{"compound": "CaYGaGeO6", "space_group": "P21", "method": "r²SCAN+rVV10", "compression modulus [GPa]": 201}
{"compound": "Au₂Gd₅Cs₂As₅", "space_group": "No. 139", "method": "DFT-r2SCAN", "D_calc [g/cm^3]": 7.40, "E_compound − E_competing phases [meV/atom]": 156, "atomization energy per atom [eV per atom]": 4.24, "DOS(EF) [per eV per atom]": 0.03}
{"compound": "Os2ZrSi", "space_group": "Fm-3m", "system": "(331) surface", "method": "DFT-r2SCAN", "surface energy γ [J m⁻²]": 2.44}
{"compound": "BaNaB₅O₉", "space_group": "No. 14", "method": "DFT-r2SCAN", "net magnetic moment μ [μ_B/atom]": 0.00}
{"compound": "Cs3Cu3P2", "space_group": "R-3m", "method": "DFT-r2SCAN", "compression modulus [GPa]": 24}
{"compound": "δ′-NbN", "system": "(101̄0) slab", "method": "DFT-r2SCAN", "surface energy γ [J m⁻²]": 2.47}
{"compound": "MgSrSbCl", "space_group": "No. 166", "system": "carriers: holes", "method": "HSE06 without spin-orbit coupling, at 300 K", "m*_DOS,h (HSE06, w/o SOC) [m0]": 2.56}
{"compound": "ilmenite-type ZnSiO₃", "method": "DFT-r2SCAN", "net magnetic moment μ [μ_B/atom]": 0.00}
{"compound": "ordered K₀.₇₅Na₀.₂₅C₆", "space_group": "No. 25", "method": "DFT-r2SCAN", "formation energy [eV per atom]": -0.03}
{"compound": "GaRbSe₃", "space_group": "No. 148", "method": "DFT-HSE06", "calculated minimum direct energy gap [eV]": 2.61}
{"compound": "Co₂FeSi₃", "space_group": "No. 19", "method": "DFT-r2SCAN", "highest magnetic moment on any atom [μB]": 0.81, "μ0M [T]": 0.00, "modulus of the electron spin polarization P(EF) [%]": 0.00, "energy gain of the FM state over the most stable alternative spin configuration [meV per magnetic atom]": -12}
{"compound": "In₂Se", "space_group": "No. 194", "method": "r²SCAN+rVV10", "shear modulus [GPa]": 13, "Young's modulus [GPa]": 35}
{"compound": "AgY₂LiTe₄", "space_group": "No. 81", "method": "DFT-HSE06", "calculated band gap [eV]": 1.39}
{"compound": "WBSe₃", "space_group": "No. 160", "method": "HSE06+D3", "formation energy [eV per atom]": -0.47}
{"compound": "ordered CuSe₀.₅S₀.₅", "space_group": "No. 156", "system": "(011̄1) slab", "method": "DFT-r2SCAN", "surface energy γ [J m⁻²]": 0.30}
{"compound": "Ag2V2O7", "space_group": "C2/c", "method": "r²SCAN+U", "D_calc [g/cm^3]": 4.19, "E_compound − E_competing phases [meV/atom]": 38}
{"compound": "Ir₅Ti₂Hf", "space_group": "No. 38", "method": "DFT-r2SCAN", "D_calc [g/cm^3]": 16.87, "atomization energy per atom [eV per atom]": 7.33, "DOS(EF) [per eV per atom]": 0.478}
{"compound": "Y2O2Se", "space_group": "P-3m1", "method": "r²SCAN+rVV10", "volume [A^3/atom]": 17.1}
{"compound": "SnCa₂SrTe₄", "space_group": "No. 25", "method": "DFT-HSE06", "calculated minimum direct energy gap [eV]": 1.12, "calculated Eg^SOC [eV]": 1.03}
{"compound": "Zr₂O₃", "space_group": "No. 115", "system": "compare: mixture", "method": "RPBE against the same mixture relaxed again", "energy above the competing-phase mixture (RPBE) [meV/atom]": 54}
{"compound": "Al₃LiNaSbTe₄", "space_group": "No. 6", "method": "r²SCAN+rVV10", "formation energy [eV per atom]": -0.68}
{"compound": "BeSiB2N4", "space_group": "Pmn21", "method": "DFT-r2SCAN", "shear modulus [GPa]": 262, "Young's modulus [GPa]": 611}
{"compound": "CrRb₃Se₄", "space_group": "No. 62", "method": "DFT-HSE06", "calculated minimum direct energy gap [eV]": 0.84}
{"compound": "NiCo3Sn6Te6", "space_group": "R-3", "system": "(21-31) surface", "method": "DFT-r2SCAN", "electron work function [eV]": 4.53}